With r²SCAN, we obtain for Mg on Hf's site next to S on O's site in monoclinic HfO2 (P21/c) (charge +2, on the O site with 3 Hf at 2.04 to 2.14 Å, atom: Hf with 6 O at 2.02 to 2.24 Å and 1 S at 2.64 Å, 2.3 Å from the defect) a QTAIM atomic charge of Hf in the ground state of 2.57 e and a Δq_Bader(Hf) relative to the pristine bulk of -0.08 e.
Calculations on (Ba,Nb)-codoped HfO₂ in the non-polar Pbcn phase, with Ba on 3.12% and Nb on 6.25% of cation sites (stress-free, one quasi-random Hf29Nb2BaO64 cell) with r²SCAN+rVV10 (remark: not checked against measurements) yield a relative energy with respect to the ferroelectric Pca2_1 phase of 44.1 meV per formula unit.